{"formula": "the gas-phase ion-pair formation e⁻ + GaF3(thf) → GaF2(thf)⁺ + F⁻ + e⁻", "case": "thf: tetrahydrofuran", "xc": "PBE0-D3(BJ)//ωB97X-D3(BJ)", "remark": "not checked against measurements", "thermochemical reaction threshold ΔE(0 K) [eV]": 8.99}